Computed values

Within RPBE, boundary diffusion of the substitutional-Ru/Al-site-vacancy pair along the Σ3 (111) symmetric tilt boundary with [1-10] tilt axis in CsCl-type RhAl (remark: not checked against measurements; the defect's lowest form includes an antisite, and might come apart; not relaxed in its magnetic state) is found to have a segregation energy from the same defect in bulk RhAl (negative if bound) of -1.34 eV.